MACE-MPA-0 (machine-learned potential) gives TaNbW2Se7Te (Cm) (remark: doubtful: it includes the strain energy of another functional's geometry) an enthalpy of mixing ΔH_mix from the Cm end members Nb2W2Se7Te and Ta2W2Se7Te of 1.638 meV/atom.